Calculations on the C-F pair (C_i–F_i) in 4H-SiC [P6_3mc, #186] (4H polytype, charge -2, spin 1/2, about Cs symmetry, nucleus: Si with 5 C at 1.90 to 1.93 Å, 1.93 Å from the atom with the most spin) with HSE06 hybrid DFT (remark: the isotropic part lacks core polarization) yield an isotropic hyperfine constant a(²⁹Si) of 53.5 MHz and a silicon-29 dipolar hyperfine coupling constant (A∥ − A_iso)/2 of -3.41 MHz.
Calculations on a B-on-Si substitution in alpha-quartz SiO2 [P3_221, #154] (charge 0, spin 1/2, about C1 symmetry, nucleus: Si with 4 O at 1.61 Å, 4.14 Å from the atom with the most spin) with HSE06 hybrid DFT (remark: the isotropic part lacks core polarization) yield an isotropic hyperfine constant a(²⁹Si) of -0.87 MHz and a silicon-29 dipolar hyperfine coupling constant (A∥ − A_iso)/2 of -0.34 MHz.
With r²SCAN on HSE06 geometries, we obtain for a B-on-Si substitution in beta-Si3N4 (charge 0, spin 1/2, about Cs symmetry, nucleus: Si with 4 N at 1.73 to 1.74 Å, 3.41 Å from the atom with the most spin, mean of 4 alike) (remark: the isotropic part lacks core polarization) an isotropic hyperfine constant a(²⁹Si) of 4.37 MHz and a silicon-29 dipolar hyperfine coupling constant (A∥ − A_iso)/2 of -0.47 MHz.
With HSE06 hybrid DFT, we obtain for interstitial Cd in diamond cubic Si [Fd-3m] (charge +1, spin 1/2, about Td symmetry, nucleus: Si with 4 Si at 2.36 Å, 7.08 Å from the atom with the most spin, mean of 4 alike) (remark: this charge is never the stable one; probably depends on the cell's size; the isotropic part lacks core polarization) an isotropic hyperfine constant a(²⁹Si) of -4.33 MHz and a silicon-29 dipolar hyperfine coupling constant (A∥ − A_iso)/2 of -0.01 MHz.